First-principles data

We ran r²SCAN with semicore states on the 24 Zn atoms in InGaZnO4 (amorphous, low density, 4.75 g/cm³) (no defects, quench #3) (remark: such values missed their lab check; a learned potential made the glass) and found that its mean size of the quadrupole coupling C_Q of ⁶⁷Zn (over all) is 26.2 MHz and its mean size of the quadrupole coupling C_Q of ⁶⁷Zn (over the 22 bonded to 4 O) is 25.8 MHz.